Crystal	Symmetry	System	Theory	Workfunction [eV]
In5Bi3(310)	I4/mcm, #140	-	r2SCAN+rVV10	4.2
manganese monogermanide(110)	P213, #198	-	r2SCAN meta-GGA	4.7
YPtAs(0001)	P63/mmc, #194	-	r2SCAN+rVV10	2.4
Cr5Se6S2	C2/m	(11-1) surface	r2SCAN meta-GGA	5.5